formula; system; theory; remark; stable charge state at the VBM of 4H-SiC [e]; equilibrium charge state at EF = EC in 4H-SiC [e]
near-interfacial C-site Si in the SiO2/4H-SiC(1-100) system; on the 4H-SiC side, 1.9 Å from interface 1, site with 4 Si nearest neighbors; HISS; "one site in one model; shallow levels aren't counted"; 1; 0.00